compound & symmetry & case & functional & remark & result & expt. \\
\hline
hexagonal Cs3C8 & P-6m2 & - & r²SCAN+rVV10 & - & formation energy -0.05 eV/atom & - \\
Bi2NiO4 & P4/ncc & - & HSE & - & V/N 14.7 Å3/atom & - \\
orthorhombic TlGaO2(OH)F·H2O & Cmc21 & - & HSE06+D3 & - & computed band gap 2.29 eV & - \\
orthorhombic Zr & Cmcm & - & r²SCAN & - & mass density 6.50 g/cm3; E_compound − E_competing phases 49 meV/atom; cohesion energy 5.64 eV/atom; total density of states (TDOS) at EF 1.19 per eV per atom & Zr (P63/mmc): cohesive energy = 6.34 eV per atom (heat of sublimation); Zr (hcp, P63/mmc): density = 6.57 g/cm³ (293 K) \\
tetragonal Ge2MoO6(110) & P42/mnm & - & r²SCAN+U & - & γ_surf 1.02 J m-2 & - \\
orthorhombic Ba4GeO & Cmcm & - & r²SCAN & - & computed band gap 0.00 eV & - \\
orthorhombic MgSc2HfTe6 & Fdd2 & - & r²SCAN+rVV10 & - & formation energy -1.16 eV/atom & - \\
PbZnIn4V6O24 & C2/m & - & r²SCAN+U & - & shear modulus μ 43 GPa; Young's modulus (Y) 111 GPa & - \\
triclinic Ge34Sb5(001) & P-1 & - & RPBE & relaxed again to a volume 9% larger than its try's & adsorption energy of atomic hydrogen at the GGA-RPBE level -0.16 eV; ΔE_OH* (RPBE) -0.15 eV; DFT-RPBE adsorption energy of atomic hydrogen minus that of OH -0.01 eV & - \\
tetragonal SrLa2Cu2O7 & I4mm & - & r²SCAN & - & mass of O2 liberated in step 1 per unit mass of starting material 1.6 % & - \\
ThSi2-type BaGe2 & - & - & r²SCAN & - & B0 44 GPa & - \\
ScCuSb & R3m & - & r²SCAN & - & computed band gap 0.00 eV & - \\
triclinic AgIn3Te2Se3 & P1 & neutral silver monovacancy, Ag-rich & r²SCAN+rVV10 & - & formation enthalpy 1.07 eV & - \\
monoclinic Sn2SiO4 & Cc & - & r²SCANh & - & net magnetic moment μ 0.00 Bohr magnetons per atom & - \\
monoclinic Ba10La2Cu3O6N6 & C2/m & - & r²SCAN & - & shear modulus μ 32 GPa; Young's modulus (Y) 83 GPa & - \\
monoclinic VP2O7 & P21/c & - & r²SCAN+U & the magnetic order is undecided & net magnetic moment μ 0.10 Bohr magnetons per atom & - \\
monoclinic BaGa4Se7 & Pc & - & an optimally tuned hybrid with spin-orbit coupling & - & computed band gap 3.03 eV & band gap = 2.64 eV \\
BiRh4Te7 & R3 & - & r²SCAN & - & net magnetic moment μ 0.00 Bohr magnetons per atom & - \\
tetragonal HfCoGa5 & P4/mmm & - & r²SCAN & - & mass density 8.88 g/cm3; E_compound − E_competing phases -20 meV/atom; cohesion energy 3.96 eV/atom; total density of states (TDOS) at EF 0.32 per eV per atom & - \\
orthorhombic CsLi4AlAs2S & Ibam & - & r²SCAN with spin-orbit coupling & - & Rashba-like share of the spin pattern at the bottom of the conduction band (r2SCAN meta-GGA) 0.00 %; valence-band-edge valley splitting calculated with r²SCAN 0.000 meV & - \\
orthorhombic CdZnAsI & Pna21 & - & HSE & - & computed minimum vertical gap between the valence and conduction bands 1.95 eV; computed band-gap energy (incl. SOC) 1.80 eV & - \\
cubic TmRu(221) & Pm-3m & - & r²SCAN & - & γ_surf 1.94 J m-2 & - \\
W2Si & P42/mnm & (001) surface & r²SCAN & - & WF 4.52 eV & - \\
orthorhombic CoGe & Pnma & - & r²SCAN & - & formation energy -0.10 eV/atom & - \\
tetragonal ScZr2Pd2 & I4/mmm & - & GGA-PBEsol & - & mass density 7.84 g/cm3; E_compound − E_competing phases 10 meV/atom; total density of states (TDOS) at EF 0.80 per eV per atom & - \\
Ti5Ru4 & P-3m1 & - & r²SCAN & - & mass density 8.08 g/cm3; E_compound − E_competing phases 39 meV/atom; cohesion energy 6.12 eV/atom; total density of states (TDOS) at EF 0.44 per eV per atom & - \\
wurtz-kesterite Cu2ZnSiSe4 & - & - & HSE06 with spin-orbit coupling & - & ΔEg (smallest vertical gap minus band gap, HSE06 with SOC) 0.00 eV; spin–orbit lowering of the HSE06 gap Eg 0.08 eV & - \\
stannite Cu2CdGeSe4 & I-42m & - & r²SCAN+rVV10 & - & formation energy -0.40 eV/atom & - \\
triclinic In8Ga8Al16O47Te & P1 & - & HSE & - & formation energy -2.33 eV/atom & - \\
rhombohedral Tl2YScTe4 & R-3m & - & r²SCAN+rVV10 & - & B0 38 GPa & - \\
Ca15ZnO16 & F-43m & - & r²SCAN0 & - & formation energy -2.64 eV/atom & - \\
orthorhombic Re2P & Pnma & - & r²SCAN & - & shear modulus μ 198 GPa; Young's modulus (Y) 491 GPa & - \\